Simulation summary

1. tetragonal BaAlBO4 in I-4, #82: r2SCAN calculated least direct gap 5.29 eV
2. cubic KCaBi in F-43m, #216: r2SCAN+rVV10 density 3.95 g/cm³, energy above competing phases 147 meV/atom, cohesive energy 2.62 eV/atom
3. rhombohedral K3SbO3 in R3m, #160: r2SCAN+rVV10 density 3.40 g/cm³, energy above competing phases 158 meV/atom, cohesive energy 3.57 eV/atom
4. cubic NiRuGa2 in Fm-3m, #225: r2SCAN magnetic moment 0.00 μB per atom
5. CsCuF3 in C2/c: HSE06 formation energy -2.28 eV per atom
6. cubic Cs2HgTcBr6 in Fm-3m, #225: r2SCAN largest atomic moment 2.34 μB, magnetisation 0.00 T, lead of parallel spins over the best other order -9 meV per magnetic atom
7. cubic CsTlCl3 in Fm-3m, #225: r2SCAN volume 34.9 Å³ per atom
8. monoclinic CdAlGeN3 in Cc, #9: HSEsol formation energy -0.54 eV per atom